compound  symmetry  case  method  remark  result
m-ZrO2  -  phosphorus interstitial  DD-RSH-CAM  a lower state may be missing; an unsure finite-size correction; this method missed its lab check  trap level E_t − E_v (5+/3+) 3.22 eV; trap depth E_c − E_t (5+/3+) 3.07 eV
two-atom system of uncharged Si and Ti in free space  -  lowest electronic state found, relative to the separated-atom limit  scalar-relativistic ωB97M-V  not checked against measurements  two-body interaction energy at 1.6 Å separation 3.566 eV; two-body interaction energy at 1.8 Å separation 0.376 eV; two-body interaction energy at 2 Å separation -0.832 eV
beta-Si3N4  P63/m  C on N's site next to a vacancy of N, charge +1, spin 1/2, on the N site with 3 Si at a mean 1.74 Å and the N site with 3 Si at a mean 1.74 Å, about C1 symmetry, nucleus: Si with 3 N at 1.73 to 1.75 Å and 1 C at 1.82 Å, 1.82 Å from the atom with the most spin  HSE06  this charge is never the stable one; the isotropic part lacks core polarization  Fermi-contact hyperfine coupling a for silicon-29 35.3 MHz; axial spin-dipolar term b of the ²⁹Si A-tensor (A∥ = a_iso + 2b) -1.08 MHz
aqueous [Ni(C2H2N3)(H2O)5]⁺  -  octahedral, triplet, ligand bound by 1 ring N; ligand, in any protonation state: 1,2,3-triazole  B3LYP-D4/C-PCM with no outer waters  -  bond distance d(O–H) for the H with the most positive atomic charge 0.971 angstrom; ZPE 454.7 kJ/mol; coordination number of the Ni center 6
amorphous InGaZnO4 of low density (5.24 g/cm³)  -  O atom (bonded to 1 In, 1 Ga and 1 Zn; 2.72 Å from the defect) at an O vacancy holding one H (charge +1; as H on metal; the missing O was bonded to 1 In and 2 Zn; nearest metals Zn at 1.8 Å, In at 2.2 Å, Zn at 2.9 Å, Ga at 3.1 Å and Ga at 3.2 Å)  r2SCAN  such values missed their lab check; a learned potential made the glass  ¹⁷O QCC (C_Q) 3.13 MHz; quadrupole asymmetry parameter η 0.40
interstitial Cu in amorphous ZrSiO4  -  total charge +1, sample mean over the set of cells  r2SCAN  not checked against measurements; a learned potential made the glass  energy barrier to migrate 10 Å from the most stable site 1.33 eV
amorphous In2O3  -  In atom (bonded to 6 O at 2.08 to 2.51 Å), defect-free, quenched sample 2  HSE06 on r²SCAN geometries  such values missed their lab check, which had only other elements; a learned potential made the glass  QCC C_Q for In-115 229 MHz
monoclinic HfO2  P21/c  Co on Hf's site, in its lowest form at each charge  HSE06  the supercell may bias an open shell's anisotropy; not checked against measurements  lowest eigenvalue of the elastic dipole tensor in charge state -1, with the Fermi level at the VBM (positive for lattice expansion) -7.2 eV; P_2 (principal elastic dipole components ordered P_1 ≤ P_2 ≤ P_3, positive = expansive), q = -1, E_F = E_VBM -2.8 eV; maximum eigenvalue of the elastic dipole tensor P_ij for q = -1 and E_F = E_VBM (positive = expansive) -0.7 eV